First-principles data

- MoCl4* → MoCl3* + Cl* on Mo(110) precovered with 10.7 Si/nm², lateral cell area: 1.12 nm²: RPBE//rev-vdW-DF2 (remark: the top lies below the separated reactants or products) activation barrier relative to the adsorbed reactant -0.02 eV, saddle-point energy with respect to the gaseous reactant -0.80 eV, TS energy shift, covered minus clean surface, gas-referenced 2.63 eV
- the reaction TaI5* → TaI4* + I* on Si-terminated TaSi2(10-12): r²SCAN+rVV10//rev-vdW-DF2 (remark: the same calculation in rev-vdW-DF2 missed its lab check; the saddle has no imaginary mode on a rigid slab; the saddle is mainly another motion than the bond's breaking; further bonds break past the saddle) activation barrier relative to the adsorbed reactant 0.17 eV, saddle-point energy with respect to the gaseous reactant -2.73 eV
- the reaction CH2NCH* → CHNCH* + H* on Si-terminated CoSi2(111): optB88-vdW//rev-vdW-DF2 (remark: the same calculation in rev-vdW-DF2 missed its lab check) activation barrier relative to the adsorbed reactant 0.54 eV
- the reaction SiCl2OC(CH3)(CHC(CH3)(O))* → SiClOC(CH3)(CHC(CH3)(O))* + Cl* on Ni/Si-terminated NiSi(010) (axes b < a < c): optB88-vdW//rev-vdW-DF2 (remark: the same calculation in rev-vdW-DF2 missed its lab check) activation barrier relative to the adsorbed reactant 0.05 eV